Computed values

We ran DFT-PBEsol on Ag5Al6 (C2/m) and found that its electronic DOS in a window of about ±0.4 eV centered on the Fermi energy is 0.296 states/eV per atom.
When β-LaYbS3 is calculated with hybrid DFT (HSE06), the electronic DOS in a window of about ±0.4 eV centered on the Fermi energy is 0.519 states/eV per atom.
We ran DFT-PBEsol on Ge substituting for Si (4-fold site) in Sr2MgAu4Si3 (P-4m2) (1 in 12) and found that its electronic DOS in a window of about ±0.4 eV centered on the Fermi energy is 0.391 states/eV per atom.
When palladium replacing cobalt in Ti3Co (Cmcm) (1 in 6) is calculated with hybrid DFT (HSE06) (remark: doubtful: the cell isn't fully relaxed), the electronic DOS in a window of about ±0.4 eV centered on the Fermi energy is 0.791 states/eV per atom.
When lithium replacing calcium in Ca2MgCu3Sn4 (C222) (1 in 6) is calculated with DFT (r2SCAN), the electronic DOS in a window of about ±0.4 eV centered on the Fermi energy is 0.363 states/eV per atom.
We ran DFT-PBEsol on FeNi4 (I4/m) and found that its electronic DOS in a window of about ±0.4 eV centered on the Fermi energy is 1.157 states/eV per atom, its electron spin polarization in an energy window around E_F is -56.33 %, its Hill shear modulus is 103.2 GPa, its Young's modulus E in the Hill approximation is 268.5 GPa, its largest on-site spin moment is 2.720 μ_B and its ν_H is 0.300.
We ran r2SCAN+SOC on Hf3Ti2C5 (C2/m) and found that its electronic DOS in a window of about ±0.4 eV centered on the Fermi energy is 0.132 states/eV per atom.
When a neutral Ti vacancy (site 2 of 3) in Ti3PtSi4 (Pm) (32-atom cell) is calculated with vdW-DF, the electronic DOS in a window of about ±0.4 eV centered on the Fermi energy is 0.582 states/eV per atom.
We ran DFT-PBEsol on Mg2NiGa8 (Cmmm) and found that its electronic DOS in a window of about ±0.4 eV centered on the Fermi energy is 0.366 states/eV per atom.
We ran DFT-PBEsol on VW3O8 (Immm) and found that its electronic DOS in a window of about ±0.4 eV centered on the Fermi energy is 0.391 states/eV per atom, its electron spin polarization in an energy window around E_F is 2.15 %, its largest on-site spin moment is 0.852 μ_B and its mixing energy relative to VO2 and WO2 in the P42/mnm structure is -28.04 meV/atom.
We ran vdW-DF3-opt1 on TiMoSiGe (Pmm2) and found that its electronic DOS in a window of about ±0.4 eV centered on the Fermi energy is 0.661 states/eV per atom.
We ran DFT-PBEsol on the neutral strontium self-interstitial in Sr3MgAg8 (Cm) (36-atom cell) (remark: doubtful: a label or description may not fit the structure that was computed) and found that its electronic DOS in a window of about ±0.4 eV centered on the Fermi energy is 0.501 states/eV per atom.